Calculated properties

At the r2SCAN level, tetragonal BaRh$_2$SnGe (space group I4mm) shows a bare intraband plasma frequency ħω_p of 3.15 eV, a minimum Drude plasma frequency over polarization directions of 2.71 eV, a lowest plasmon energy ħω_pl of 11.59 eV, a solar absorptivity of the opaque material of 49 %, a visible transmittance T$_{vis}$ at a film thickness of 10 nm of 29 % and a hyperbolic bandwidth of 0.00 eV. According to r2SCAN, hexagonal Sc$_4$SiN$_3$ (space group P6$_3$/mmc) has a bare intraband plasma frequency ħω_p of 3.32 eV, a minimum Drude plasma frequency over polarization directions of 1.49 eV, a lowest plasmon energy ħω_pl of 13.54 eV, a negative of the ratio of the real to the imaginary part of the permittivity at 633 nm of 0.17, a solar absorptivity of the opaque material of 51 % and a visible transmittance T$_{vis}$ at a film thickness of 10 nm of 50 %. According to r2SCAN, tetragonal TiCrPt$_6$ (space group P4/mmm) has a bare intraband plasma frequency ħω_p of 3.98 eV, a minimum Drude plasma frequency over polarization directions of 3.72 eV, a negative of the ratio of the real to the imaginary part of the permittivity at 633 nm of 0.03, a solar absorptivity of the opaque material of 36 %, a visible transmittance T$_{vis}$ at a film thickness of 10 nm of 12 % and a hyperbolic bandwidth of 0.00 eV. At the r2SCAN level, orthorhombic La$_2$CuAg (space group Pmc2$_1$) shows a bare intraband plasma frequency ħω_p of 2.36 eV, a minimum Drude plasma frequency over polarization directions of 2.05 eV, a lowest plasmon energy ħω_pl of 10.92 eV, a negative of the ratio of the real to the imaginary part of the permittivity at 633 nm of 0.69, a solar absorptivity of the opaque material of 37 % and a visible transmittance T$_{vis}$ at a film thickness of 10 nm of 36 %. According to r2SCAN, Ca2Ir3PdGe4 (space group P-4m2) has a bare intraband plasma frequency ħω_p of 3.89 eV, a minimum Drude plasma frequency over polarization directions of 2.53 eV, a lowest plasmon energy ħω_pl of 16.75 eV, a negative of the ratio of the real to the imaginary part of the permittivity at 633 nm of 0.87, a solar absorptivity of the opaque material of 36 % and a visible transmittance T$_{vis}$ at a film thickness of 10 nm of 36 %. According to r2SCAN, orthorhombic NiCu$_3$ (space group Cmmm) has a bare intraband plasma frequency ħω_p of 7.03 eV, a minimum Drude plasma frequency over polarization directions of 6.55 eV, a negative of the ratio of the real to the imaginary part of the permittivity at 633 nm of 0.86, a solar absorptivity of the opaque material of 26 %, a visible transmittance T$_{vis}$ at a film thickness of 10 nm of 29 % and a hyperbolic bandwidth of 0.00 eV. At the r2SCAN level, hexagonal Y$_3$PdAg$_2$In$_3$ (space group P-62m) shows a bare intraband plasma frequency ħω_p of 3.73 eV, a minimum Drude plasma frequency over polarization directions of 2.76 eV, a lowest plasmon energy ħω_pl of 12.46 eV, a solar absorptivity of the opaque material of 45 %, a visible transmittance T$_{vis}$ at a film thickness of 10 nm of 27 % and a hyperbolic bandwidth of 0.00 eV. At the r2SCAN level, tetragonal Mg$_{14}$ZnIn (space group P4/mmm) shows a bare intraband plasma frequency ħω_p of 7.28 eV, a lowest plasmon energy ħω_pl of 11.10 eV, a negative of the ratio of the real to the imaginary part of the permittivity at 633 nm of 3.0, a solar absorptivity of the opaque material of 10 %, a visible transmittance T$_{vis}$ at a film thickness of 10 nm of 23 % and a hyperbolic bandwidth of 0.00 eV. At the r2SCAN level, monoclinic AgGa$_5$Al$_4$ (space group C2/m) shows a bare intraband plasma frequency ħω_p of 7.17 eV, a minimum Drude plasma frequency over polarization directions of 5.20 eV, a lowest plasmon energy ħω_pl of 14.14 eV, a negative of the ratio of the real to the imaginary part of the permittivity at 633 nm of 1.0, a solar absorptivity of the opaque material of 19 % and a visible transmittance T$_{vis}$ at a film thickness of 10 nm of 11 %. According to r2SCAN, Mg6AlBi (space group Amm2) has a bare intraband plasma frequency ħω_p of 5.98 eV, a minimum Drude plasma frequency over polarization directions of 5.62 eV, a lowest plasmon energy ħω_pl of 11.91 eV, a negative of the ratio of the real to the imaginary part of the permittivity at 633 nm of 1.3, a solar absorptivity of the opaque material of 18 % and a visible transmittance T$_{vis}$ at a film thickness of 10 nm of 15 %. According to r2SCAN, trigonal VMo$_3$Ga$_2$C$_2$ (space group P3m1) has a bare intraband plasma frequency ħω_p of 4.50 eV, a minimum Drude plasma frequency over polarization directions of 2.17 eV, a lowest plasmon energy ħω_pl of 22.35 eV, a solar absorptivity of the opaque material of 44 %, a visible transmittance T$_{vis}$ at a film thickness of 10 nm of 27 % and a hyperbolic bandwidth of 0.00 eV. At the r2SCAN level, orthorhombic Nb$_5$W (space group Cmmm) shows a bare intraband plasma frequency ħω_p of 7.69 eV, a minimum Drude plasma frequency over polarization directions of 7.26 eV, a lowest plasmon energy ħω_pl of 11.43 eV, a negative of the ratio of the real to the imaginary part of the permittivity at 633 nm of 0.10, a solar absorptivity of the opaque material of 31 % and a visible transmittance T$_{vis}$ at a film thickness of 10 nm of 20 %. According to r2SCAN, Nb4SiBi2 (space group I4/mcm) has a bare intraband plasma frequency ħω_p of 3.12 eV, a minimum Drude plasma frequency over polarization directions of 2.57 eV, a lowest plasmon energy ħω_pl of 19.06 eV, a solar absorptivity of the opaque material of 46 %, a visible transmittance T$_{vis}$ at a film thickness of 10 nm of 20 % and a hyperbolic bandwidth of 0.00 eV. At the r2SCAN level, Zr3CoCu2 (space group Cmmm) shows a bare intraband plasma frequency ħω_p of 4.25 eV, a minimum Drude plasma frequency over polarization directions of 4.00 eV, a lowest plasmon energy ħω_pl of 14.32 eV, a negative of the ratio of the real to the imaginary part of the permittivity at 633 nm of 0.08, a solar absorptivity of the opaque material of 44 % and a visible transmittance T$_{vis}$ at a film thickness of 10 nm of 31 %. According to r2SCAN, V5Mo2Rh (space group I4/mmm) has a bare intraband plasma frequency ħω_p of 5.14 eV, a lowest plasmon energy ħω_pl of 10.90 eV, a negative of the ratio of the real to the imaginary part of the permittivity at 633 nm of 0.20, a solar absorptivity of the opaque material of 33 %, a visible transmittance T$_{vis}$ at a film thickness of 10 nm of 16 % and a hyperbolic bandwidth of 0.00 eV. According to r2SCAN, rhombohedral Li$_8$HgGa$_2$ (space group R-3m) has a bare intraband plasma frequency ħω_p of 5.80 eV, a lowest plasmon energy ħω_pl of 2.83 eV, a width of the transparent region above the plasmon frequency of 0.00 eV, a negative of the ratio of the real to the imaginary part of the permittivity at 633 nm of 2.9, a solar absorptivity of the opaque material of 23 % and a visible transmittance T$_{vis}$ at a film thickness of 10 nm of 61 %.